Computed values

formula & space group & case & theory & energy of formation [eV/atom] & experimental value \\
\hline
orthorhombic LiPbCl$_{3}$ & Cmcm & - & r2SCAN+rVV10 & -1.72 & - \\
hexagonal CoTe & P6$_{3}$/mmc & - & r2SCAN & -0.04 & formation enthalpy -38 kJ/mol (298 K) \\
rhombohedral Ru$_{4}$Pt$_{3}$ & R$\bar{3}$m & - & r2SCAN & 0.05 & - \\
Ba3NiO4 & R-3c & - & HSE06 & -2.28 & - \\
trigonal SrZn$_{2}$N$_{2}$ & P$\bar{3}$m1 & - & HSEsol & -0.39 & - \\
tetragonal MgHgSi$_{2}$As$_{4}$ & I$\bar{4}$ & - & r2SCAN & -0.24 & - \\
orthorhombic Rb$_{2}$VOF$_{5}$ & Imm2 & - & r2SCAN+U & -2.93 & - \\
hexagonal Ba$_{3}$CrN$_{3}$ & P6$_{3}$/m & - & r2SCAN & -0.94 & - \\
monoclinic Ag$_{2}$CdSnSe$_{3}$S & Cm & - & r2SCAN+rVV10 & -0.39 & - \\
triclinic Cu$_{2}$InAlSe$_{3}$S & P1 & - & r2SCAN & -0.69 & - \\
hexagonal ScCo$_{3}$B$_{2}$ & P6/mmm & spin polarization neglected & r2SCAN & -0.45 & - \\
pyrochlore Gd$_{2}$Sn$_{2}$O$_{7}$ & - & - & r2SCAN & -2.80 & - \\
orthorhombic NbVO$_{4}$ & Pbcn & - & r2SCAN & -2.81 & - \\
NaPF6 & Fm-3m & - & r2SCAN+rVV10 & -2.98 & - \\
galena (PbS) & Fm$\bar{3}$m & - & r2SCAN & -0.67 & formation enthalpy -100.4 kJ/mol, or -0.5203 eV/atom (298 K) \\
tetragonal BiCuOS & P4/nmm & - & r2SCAN & -0.76 & - \\
orthorhombic BaCuSn$_{2}$ & Cmcm & - & r2SCAN & -0.49 & - \\
weberite-type Gd$_{3}$NbO$_{7}$ & Cmcm & - & r2SCAN & -3.56 & - \\
monoclinic Li$_{3}$TaO$_{4}$ & P2/c & - & HSE06 & -2.58 & - \\
tetragonal HgBeSe$_{2}$ & I$\bar{4}$2d & - & r2SCAN+rVV10 & -0.57 & - \\
cubic Pr$_{4}$AsS$_{3}$ & Pm$\bar{3}$m & - & r2SCAN+rVV10 & -2.21 & - \\
orthorhombic ScInTe$_{3}$ & Cmc2$_{1}$ & - & r2SCANh & -0.98 & - \\
monoclinic Ca$_{3}$Si$_{2}$As$_{4}$ & P2$_{1}$/c & - & r2SCAN & -0.99 & - \\
tetragonal TaMo$_{2}$O$_{6}$ & P4$_{2}$/mnm & - & r2SCAN & -2.38 & - \\
monoclinic Rb$_{2}$Mn(HPO$_{4}$)(H$_{2}$PO$_{4}$)F$_{2}$ & P2$_{1}$ & - & r2SCAN+U & -2.26 & - \\
hexagonal MnRu$_{3}$ & P6$_{3}$/mmc & - & r2SCAN & -0.03 & - \\
tetragonal Cr$_{5}$B$_{3}$ & I4/mcm & - & r2SCAN & -0.28 & formation enthalpy -248.9 kJ/mol (tetragonal, 298 K) \\
SrNiTeO6 & P312 & - & HSE06 & -1.49 & - \\
nickeline (NiAs) & P63/mmc & - & r2SCAN+rVV10 & -0.32 & formation enthalpy -72 kJ/mol (hexagonal, 298 K) \\
monoclinic K$_{2}$B$_{2}$S$_{7}$ & C2/c & - & r2SCAN & -0.77 & - \\
tetragonal Bi$_{2}$CuO$_{4}$ & P4/ncc & - & HSE06 & -1.02 & - \\
Ti2SiC & P63/mmc & - & r2SCAN & -0.86 & - \\